First-principles data

| Crystal | Symmetry | Case | Theory | Result |
|---|---|---|---|---|
| GaAlAs$_2$ | P3m1 | ordered P3m1 structure with 17% unlike-atom pairs | DFT-PBEsol | cell parameter a 3.999 Å; c lattice constant 19.76 Å; density ρ 4.489 g/cc; average distance from each atom to its closest neighbor 2.453 Å |
| CuZnS$_2$ | Pmc2$_1$ | - | DFT-PBE | cell parameter a 3.730 Å; unit-cell parameter b 6.508 Å; c lattice constant 6.273 Å; density ρ 4.210 g/cc; average distance from each atom to its closest neighbor 2.294 Å |
| VTa2NbO8 | Cmmm | -1% biaxial strain in the (010) plane | DFT-PBEsol | cell parameter a 6.664 Å; unit-cell parameter b 6.832 Å; c lattice constant 5.896 Å; density ρ 7.841 g/cc; average distance from each atom to its closest neighbor 1.995 Å; smallest first-neighbour distance of tantalum 1.980 Å |
| SnGe7Si2 | R3m | -1% biaxial strain in the (0001) plane | DFT-PBE | cell parameter a 4.049 Å; c lattice constant 50.48 Å; density ρ 4.750 g/cc; average distance from each atom to its closest neighbor 2.477 Å; smallest first-neighbour distance of silicon 2.433 Å; largest Si–ligand distance in the first coordination shell 2.626 Å |